DFT results

| Compound | Symmetry | System | Functional | Remark | Result |
|---|---|---|---|---|---|
| La2Si2O7 glass | - | reaction Si-O + H2S → Si-SH + H-O of one molecule with one Si-O bond, at one 1.58 Å bond picked for a low product, with the attacked Si bonded to 4 O, and the leaving O to 1 Si and 2 La at angles of 103° and 147° to the bond | r2SCAN+rVV10 | this method missed its lab check on reaction energies; a learned potential made the glass; other bonds change too; the search is unsure in glasses with a metal; the molecule falls apart with no barrier; the attacked bond doesn't fully break | free energy of reaction (each gas at 1 bar, 25 °C) 1.22 eV; free energy of reaction (each gas at 1 bar, 400 °C) 1.90 eV; free energy of reaction (each gas at 1 bar, 900 °C) 2.76 eV |
| polar orthorhombic (Pca21) HfO2 with Sc on 6.25% of the cation sites and H on 3.12% of the anion sites | - | stress-free, one quasi-random Hf30Sc2O62H2 cell, uniform polarization reversal through the tetragonal structure | DFT-LDA | the same calculation in r2SCAN+rVV10 missed its lab check; real films switch at far lower fields | intrinsic coercive field from the path's steepest slope (forward) 17.6 MV/cm; intrinsic coercive field from the path's steepest slope (backward) 16.7 MV/cm |
| HfB2 | P6/mmm | point defect Li_i | r2SCAN meta-GGA | not checked against measurements; may not be converged with the cell's size | solution energy (against bulk Li) 6.67 eV |
| MoC | P-6m2 | Re migration by the vacancy mechanism, on Mo's site, paired with a vacancy of Mo | optB86b-vdW on r2SCAN geometries | not checked against measurements; a structure wasn't relaxed in its final electronic state | solute-vacancy binding energy (positive if they attract) 0.08 eV |
| orthorhombic (Pca2_1) Hf0.5Zr0.5O2(111) ferroelectric capacitor with Ru(0001) electrodes at zero bias | - | 6 cation planes thick, ordered alloy, hcp Ru strained to fit the film, abrupt single-domain model, polarization counted from cubic fluorite, with Mg in place of all the outermost cations and 1 O removed for each outermost cation at its top interface, polarized away from the top interface, planes counted from the interface that the polarization points away from | r2SCAN+rVV10 | not checked against measurements | out-of-plane polar cation-anion offset in cation plane 2 0.12 Å; out-of-plane polar cation-anion offset in cation plane 3 0.14 Å; out-of-plane polar cation-anion offset in cation plane 4 0.14 Å; out-of-plane polar cation-anion offset in cation plane 5 0.14 Å; out-of-plane polar cation-anion offset in cation plane 6 0.18 Å |
| bare wurtzite ZnO(10-10) | - | ligand transfer O* + BF3 → O-BF2* + F*, which hands F to a top Zn atom (originally bonded to 3 O), 1.34 nm² cell | transition-state theory on ωB97M-V//r2SCAN+rVV10 | not checked against measurements; a higher saddle may lie on the way; the saddle covers only a later part of the step | log10 of the rate constant of crossing the barrier in s⁻¹ (from the adsorbed state, 150 °C) 7.3; log10 of the rate constant of crossing the barrier in s⁻¹ (from the adsorbed state, 250 °C) 8.5; log10 of the rate constant of crossing the barrier in s⁻¹ (from the adsorbed state, 350 °C) 9.3 |
| surface-hydroxylated anatase TiO2(001) (4.7 OH_t/nm²) | - | Ti atom (in C6H15O3Ti; bonded to 3 O, and to 2 O of the surface) of the adsorbed product of the step O-H* + Ti(OEt)4 → O-Ti(OEt)3* + EtOH, coverage 0.78 per nm² | r2SCAN ΔSCF on r2SCAN+rVV10 geometries | its lab check passed, but had no case like this; the real surface's full reconstruction is left out; its calibration, in a metal, may not carry over; the product may have lower forms; less sure for a transition metal in a compound | core-level Ti 2p3/2 binding energy (from the vacuum level of the adsorbate-free surface, calibrated to one measured line) 462.92 eV |
| amorphous In-Zn mixed oxide with a molar In-to-Zn ratio of 1:5 | - | In atom (neighbours O at 2.14, 2.19, 2.23 and 2.42 Å; nearest metal Zn at 3.07 Å; 2.22 Å from the defect) with the most spin in its sphere at an O vacancy holding one H (charge 0; as H on metal; the missing O was bonded to 3 In; nearest metals In at 2.1 Å, In at 2.2 Å, In at 2.8 Å, In at 3.5 Å and Zn at 3.6 Å) | HSE06 on r2SCAN geometries | a learned potential made the glass; it may ionize in a larger cell; this form is never the stable one in HSE06 | net s spin on the atom (in its PAW sphere) 0.234 electrons; net p spin on the atom (in its PAW sphere) 0.077 electrons; net d spin on the atom (in its PAW sphere) 0.003 electrons |
| joint attack of HF and H3O⁺ in water cleaving the Si-O bond in Si(CH2Cl)(CH3)2-OSiH3, a cluster representing a silylated oxide or low-k film | - | 3 further explicit waters, etchant at 1 mol/L, its parts already together, direct path with no adduct | LC-ωPBE-D3(BJ)/SMD//B3LYP-D4 | this method missed its lab check | Gibbs energy of the reactant complex relative to the separated reactants (25 °C) 31.2 kJ/mol; Gibbs energy of the transition state relative to the separated reactants (Si-F forms, Si-O breaks and 3 H transfers, 25 °C) 85.9 kJ/mol; Gibbs energy of the product complex relative to the separated reactants (25 °C) 25.5 kJ/mol |
| amorphous In-Ga oxide (In:Ga = 1:2) | - | O atom (bonded to 2 In and 1 Ga; 3.79 Å from the defect) at an O vacancy holding one H (charge -1; as H on metal; the missing O was bonded to 2 In and 2 Ga; nearest metals In at 1.8 Å, Ga at 2.0 Å, In at 2.1 Å, Ga at 2.5 Å and Ga at 3.7 Å) | LAK on r2SCAN geometries | such values missed their lab check; a learned potential made the glass; metals trap two of the electrons, and in HSE06 such forms are almost never as stable as charge +1 | quadrupole coupling C_Q of ¹⁷O 5.62 MHz |
| N on Si's site near the interface of pseudomorphic Si0.75Ge0.25 on Si(001) | - | 3.1 Å into the Si0.75Ge0.25 from interface 1 | TASK | one site in one model; shallow levels aren't counted | stable charge with the Fermi level at the VBM of Si0.75Ge0.25 0.00 e; stable charge with the Fermi level at the CBM of Si0.75Ge0.25 -1 e |
| Si(001)/SiO2/HfO2 stack | - | O atom (bonded to 3 Hf at 1.99 to 2.19 Å; 2.8 Å from the defect's centre; 2.9 Å into the amorphous HfO2 from the SiO2/HfO2 interface nearest the channel's upper face) at an O vacancy (charge 0; 4.5 Å into the amorphous HfO2 from the SiO2/HfO2 interface nearest the channel's upper face) in a stack | HSE06 hybrid DFT | one small model of the interface | intrinsic-atomic-orbital (IAO) charge of O (ground state) -0.77 e |